Computed values

## hafnium(IV) silicate (I4$_1$/amd), F–P complex (FO–PSi), charge state 0
r2SCAN results
remark: such values missed their lab check, which had only other elements; the frozen core may make Hf's shifts 10 to 20% too large
Hf 4f binding energy shift relative to defect-free bulk in the initial-state approximation (single atom 2.7 Å from the defect centre): 0.11 eV
Hf 4f binding energy shift relative to defect-free bulk in the initial-state approximation (single atom 3.5 Å from the defect centre): 0.05 eV
Hf 4f binding energy shift relative to defect-free bulk in the initial-state approximation (single atom 5.8 Å from the defect centre): -0.29 eV